Computed values

Task: estimate the DFT-r2SCAN result for diffusion of interstitial helium in rock salt titanium carbide [Fm-3m] (path: the lowest for long-range travel) (remark: not checked against measurements).
Answer: lowest principal value of the migration dipole tensor, P_saddle − ⟨P_ground⟩ with the ground state averaged over its orientations (positive when it dilates the lattice) -7.3 eV, intermediate principal component of the activation elastic dipole, saddle point minus orientation-averaged ground state (positive if it expands the crystal) 6.6 eV and highest principal value of the activation elastic dipole tensor (saddle point minus orientation-averaged ground state, positive for expansion) 6.8 eV

Task: estimate the r2SCAN on HSE06 geometries result for N on C's site next to a vacancy of Si in 4H-SiC [P63mc] (4H polytype, charge 0, spin 3/2, on the hexagonal site of C and the quasi-cubic site of Si, about Cs symmetry, nucleus: C with 3 Si at 1.84 Å, with the most spin, mean of 3 alike) (remark: a state with opposed spins is lower; not HSE06's ground state).
Answer: Voronoi spin population of the atom 0.751 electrons